DFT results

Task: estimate the PBEsol result for the neutral F vacancy in CaF₂ (#139) (biaxial ε_∥ = +1.5% on (001), 24 atoms/cell).
Answer: mean outward shift of the defect site's first shell of neighbours 0.021 Å and largest shift of a host atom 0.031 Å

Q: What does PBEsol give for a neutral Zn antisite on the Hf site in CaHfIrZn (#216) (32-atom supercell)?
A: The mean outward shift of the defect site's first shell of neighbours is 0.087 Å and the largest shift of a host atom is 0.150 Å.